Calculated properties

compound & system & method & remark & result \\
\hline
MoOCl3* + Al* → MoOCl2* + AlCl* on Mo(110) & - & harmonic transition-state theory on optB88-vdW//rev-vdW-DF2 & the same calculation in rev-vdW-DF2 missed its lab check on barriers; the saddle is mainly another motion than the bond's breaking; further bonds break past the saddle & log10(k_f/s⁻¹) at 200 °C, per site at unit coverages 8.0; log10(k_f/s⁻¹) at 300 °C, per site at unit coverages 8.9; log10(k_f/s⁻¹) at 400 °C, per site at unit coverages 9.5; log10 of the reverse rate coefficient in s⁻¹ per surface site at 300 °C, for unit coverages of the reacting species 7.1 \\
CH2OH* dissociation into CH2* and OH* on Ru(10-11) & - & harmonic transition-state theory on r²SCAN+rVV10//rev-vdW-DF2 & the same calculation in rev-vdW-DF2 missed its lab check on barriers & base-10 logarithm of the forward reaction rate constant in s⁻¹ at 200 °C 8.6; base-10 logarithm of the forward reaction rate constant in s⁻¹ at 300 °C 9.4; base-10 logarithm of the forward reaction rate constant in s⁻¹ at 400 °C 9.9; log10 of the reverse rate coefficient in s⁻¹ per surface site at 300 °C, for unit coverages of the reacting species -3.2 \\
the reaction cyclo[CH2CH2CH2CH2CH2]* → cyclo[CH2CH2CH2CH2CH]* + H* on Si-terminated PtSi(011) (axes b < a < c) & - & harmonic transition-state theory on r²SCAN+rVV10//rev-vdW-DF2 & the same calculation in rev-vdW-DF2 missed its lab check on barriers & base-10 logarithm of the forward reaction rate constant in s⁻¹ at 200 °C 2.4; base-10 logarithm of the forward reaction rate constant in s⁻¹ at 300 °C 4.0; base-10 logarithm of the forward reaction rate constant in s⁻¹ at 400 °C 5.1; log10 of the reverse rate coefficient in s⁻¹ per surface site at 300 °C, for unit coverages of the reacting species -7.7; log10 of the reaction probability per incident gas molecule at 300 °C -7.9 \\
the reaction SiCl2* → SiCl* + Cl* on Cu(111) & - & harmonic transition-state theory on r²SCAN+rVV10//rev-vdW-DF2 & the same calculation in rev-vdW-DF2 missed its lab check on barriers & base-10 logarithm of the forward reaction rate constant in s⁻¹ at 200 °C 9.9; base-10 logarithm of the forward reaction rate constant in s⁻¹ at 300 °C 10.4; base-10 logarithm of the forward reaction rate constant in s⁻¹ at 400 °C 10.7; log10 of the reverse rate coefficient in s⁻¹ per surface site at 300 °C, for unit coverages of the reacting species 8.2; log10 of the reaction probability per incident gas molecule at 300 °C 0.0 \\
the reaction BH3* → BH2* + H* on Rh(111) precovered with 4.0 Cl per nm² & 1.01 nm² cell & harmonic transition-state theory on rev-vdW-DF2 & this method missed its lab check on clean surfaces' barriers & base-10 logarithm of the forward reaction rate constant in s⁻¹ at 200 °C 12.4; base-10 logarithm of the forward reaction rate constant in s⁻¹ at 300 °C 12.6; base-10 logarithm of the forward reaction rate constant in s⁻¹ at 400 °C 12.8; log10 of the reverse rate coefficient in s⁻¹ per surface site at 300 °C, for unit coverages of the reacting species 11.9 \\
surface reaction cyclo[C(CHC)CCHCHCH](ads) → cyclo[C(CHC)CCCHCH](ads) + H(ads) on Ir(111) & - & harmonic transition-state theory on optB88-vdW//rev-vdW-DF2 & the same calculation in rev-vdW-DF2 missed its lab check on barriers & base-10 logarithm of the forward reaction rate constant in s⁻¹ at 200 °C 4.5; base-10 logarithm of the forward reaction rate constant in s⁻¹ at 300 °C 6.3; base-10 logarithm of the forward reaction rate constant in s⁻¹ at 400 °C 7.5; log10 of the reverse rate coefficient in s⁻¹ per surface site at 300 °C, for unit coverages of the reacting species 6.9 \\
decomposition of chemisorbed or physisorbed SiH2I to surface-bound SiHI and H on Co/Si-terminated CoSi(100) & - & harmonic transition-state theory on RPBE//rev-vdW-DF2 & - & base-10 logarithm of the forward reaction rate constant in s⁻¹ at 200 °C 11.0; base-10 logarithm of the forward reaction rate constant in s⁻¹ at 300 °C 11.4; base-10 logarithm of the forward reaction rate constant in s⁻¹ at 400 °C 11.7 \\
reaction AlH3(N(CH3)3)* → AlH2(N(CH3)3)* + H* on Al-terminated RuAl(100) precovered with 1.9 tmm per nm² & 1.07 nm² cell, tmm: trimethylenemethane & harmonic transition-state theory on rev-vdW-DF2 & this method missed its lab check on clean surfaces' barriers; may be too fast, as any rise to the separated fragments isn't counted & base-10 logarithm of the forward reaction rate constant in s⁻¹ at 200 °C 3.4; base-10 logarithm of the forward reaction rate constant in s⁻¹ at 300 °C 5.1; base-10 logarithm of the forward reaction rate constant in s⁻¹ at 400 °C 6.3; log10(reaction probability per collision from the gas) at 300 °C, site blocking by the layer ignored 0.0 \\
the reaction SiHBr* → SiH* + Br* on Si-terminated TaSi2(10-12) & - & harmonic transition-state theory on r²SCAN+rVV10//rev-vdW-DF2 & the same calculation in rev-vdW-DF2 missed its lab check on barriers; the surface itself rearranges & base-10 logarithm of the forward reaction rate constant in s⁻¹ at 200 °C 6.3; base-10 logarithm of the forward reaction rate constant in s⁻¹ at 300 °C 7.5; base-10 logarithm of the forward reaction rate constant in s⁻¹ at 400 °C 8.3 \\
decomposition of chemisorbed or physisorbed HN(CH3)2 to surface-bound N(CH3)2 and H on Ni/Si-terminated NiSi(111) & - & harmonic transition-state theory on RPBE//rev-vdW-DF2 & - & base-10 logarithm of the forward reaction rate constant in s⁻¹ at 200 °C 5.9; base-10 logarithm of the forward reaction rate constant in s⁻¹ at 300 °C 7.1; base-10 logarithm of the forward reaction rate constant in s⁻¹ at 400 °C 8.0; log10 of the reverse rate coefficient in s⁻¹ per surface site at 300 °C, for unit coverages of the reacting species 1.9; log10 of the reaction probability per incident gas molecule at 300 °C -4.6 \\
dissociation step CCHCHCHCC(ad) → CHCHCHCC(ad) + C(ad) on β-Mo2N(001) with mixed Mo/N termination & - & harmonic transition-state theory on RPBE//rev-vdW-DF2 & - & base-10 logarithm of the forward reaction rate constant in s⁻¹ at 200 °C 1.0; base-10 logarithm of the forward reaction rate constant in s⁻¹ at 300 °C 3.0; base-10 logarithm of the forward reaction rate constant in s⁻¹ at 400 °C 4.4; log10 of the reverse rate coefficient in s⁻¹ per surface site at 300 °C, for unit coverages of the reacting species -0.6 \\
N(CH3)3 transfer from adsorbed AlH2(N(CH3)3) to the W(110) surface (leaving adsorbed AlH2) & - & harmonic transition-state theory on RPBE//rev-vdW-DF2 & - & base-10 logarithm of the forward reaction rate constant in s⁻¹ at 200 °C 1.7; base-10 logarithm of the forward reaction rate constant in s⁻¹ at 300 °C 3.8; base-10 logarithm of the forward reaction rate constant in s⁻¹ at 400 °C 5.3; log10 of the reverse rate coefficient in s⁻¹ per surface site at 300 °C, for unit coverages of the reacting species 9.8 \\